## SiBrCl₂* → SiBrCl* + Cl* on the Si-terminated NbSi₂(10-12) surface
optB88-vdW//rev-vdW-DF2 results
remark: the same calculation in rev-vdW-DF2 missed its lab check
activation energy (Ea) relative to the adsorbed reactant state: 0.23 eV

## bare W(110), reaction MoOCl4 → MoOCl3* + Cl* at a full inhibitor layer of trimethoxy(propyl)silane (bound by Si(nPr)(OMe)3 → SiC5H13O2* + CH2O* + ½ H2; 2.0 per nm²), 1.48 nm² cell
r2SCAN+rVV10 results
remark: the inhibitors move aside, over an unknown barrier
Bader net atomic charge of the reacting W at the saddle point: -0.01 e
Bader net atomic charge of the reacting Mo at the saddle point: 2.12 e
Bader net atomic charge of the reacting Cl at the saddle point: -0.67 e

## gaseous BeBr2, name: beryllium dibromide
ωB97X-D3(BJ) results
distance from central Be to ligand Br: 1.952 Å
Br–Be–Br angle: 180 deg

## NbP (space group I41md), free-standing 0.61 nm diameter [100] nanowire, 6 atoms per repeat, as Nb3P3
RPBE on rescaled r2SCAN geometries results
N(EF): 0.692 states/(eV atom)